First-principles data

Crystal & Case & Theory & Remark & Result \\
\hline
wurtzite GaN co-doped with Mg (16.7% of cation sites) and Ta (8.33% of cation sites) & stress-free, one quasi-random Ga36Mg8Ta4N48 cell & r²SCAN+rVV10 & - & average Born effective charge of Ga perpendicular to the c axis 2.69 e; Z*33(Ga), mean, with axis 3 along c 2.79 e; average Born effective charge of Mg perpendicular to the c axis 1.86 e; Z*33(Mg), mean, with axis 3 along c 2.07 e; average Born effective charge of Ta perpendicular to the c axis 3.68 e; Z*33(Ta), mean, with axis 3 along c 4.07 e \\
ZrO2 in the tetragonal P42/nmc structure with Ga replacing 12.5% of the cations, charge-balanced by vacancies on 3.12% of the O sites & clamped to the polar phase's (111) plane at +2% biaxial strain, in its own lowest orientation, one quasi-random Zr28Ga4O62 cell & r²SCAN+rVV10 & the tetragonal cell is distorted, and is tetragonal only on average & mean Born charge of gallium 3.33 e; mean Born charge of zirconium 5.30 e; mean Born charge of oxygen -2.61 e \\
wurtzite GaN co-doped with Li (4.17% of cation sites) and Zr (8.33% of cation sites) & stress-free, one quasi-random Ga42Zr4Li2N48 cell & r²SCAN+rVV10 & - & average Born effective charge of Ga perpendicular to the c axis 2.67 e; Z*33(Ga), mean, with axis 3 along c 2.79 e; average Born effective charge of Zr perpendicular to the c axis 3.86 e; Z*33(Zr), mean, with axis 3 along c 4.31 e; average Born effective charge of Li perpendicular to the c axis 0.94 e; Z*33(Li), mean, with axis 3 along c 1.00 e \\
w-GaN:B with B at 8.33% of cation sites & (0001) film at 0% biaxial strain, one quasi-random Ga44B4N48 cell & r²SCAN+rVV10 & - & average Born effective charge of Ga perpendicular to the c axis 2.62 e; Z*33(Ga), mean, with axis 3 along c 2.76 e; average Born effective charge of B perpendicular to the c axis 2.37 e; Z*33(B), mean, with axis 3 along c 2.42 e; average Born effective charge of N perpendicular to the c axis -2.60 e; Z*33(N), mean, with axis 3 along c -2.73 e \\
w-GaN:In with In at 33.3% of cation sites & (0001) film at +3% biaxial strain, one quasi-random Ga32In16N48 cell & r²SCAN+rVV10 & - & average Born effective charge of Ga perpendicular to the c axis 2.75 e; Z*33(Ga), mean, with axis 3 along c 2.81 e; average Born effective charge of In perpendicular to the c axis 2.82 e; Z*33(In), mean, with axis 3 along c 3.03 e; average Born effective charge of N perpendicular to the c axis -2.77 e; Z*33(N), mean, with axis 3 along c -2.88 e \\
w-GaN:Lu with Lu at 8.33% of cation sites & (0001) film at -1% biaxial strain, one quasi-random Ga44Lu4N48 cell & r²SCAN+rVV10 & - & average Born effective charge of Ga perpendicular to the c axis 2.64 e; Z*33(Ga), mean, with axis 3 along c 2.78 e; average Born effective charge of Lu perpendicular to the c axis 2.83 e; Z*33(Lu), mean, with axis 3 along c 3.08 e; average Born effective charge of N perpendicular to the c axis -2.66 e; Z*33(N), mean, with axis 3 along c -2.80 e \\
w-GaN:In with In at 16.7% of cation sites & (0001) film at +1% biaxial strain, one quasi-random Ga40In8N48 cell & r²SCAN+rVV10 & - & average Born effective charge of Ga perpendicular to the c axis 2.68 e; Z*33(Ga), mean, with axis 3 along c 2.79 e; average Born effective charge of In perpendicular to the c axis 2.77 e; Z*33(In), mean, with axis 3 along c 2.97 e; average Born effective charge of N perpendicular to the c axis -2.69 e; Z*33(N), mean, with axis 3 along c -2.82 e \\
wurtzite GaN co-doped with Zn (25% of cation sites) and W (8.33% of cation sites) & stress-free, one quasi-random Ga32Zn12W4N48 cell & r²SCAN+rVV10 & the gap is narrow, which makes responses unsure & average Born effective charge of Ga perpendicular to the c axis 2.75 e; Z*33(Ga), mean, with axis 3 along c 2.87 e; average Born effective charge of W perpendicular to the c axis 3.43 e; Z*33(W), mean, with axis 3 along c 4.07 e; average Born effective charge of Zn perpendicular to the c axis 1.96 e; Z*33(Zn), mean, with axis 3 along c 2.09 e \\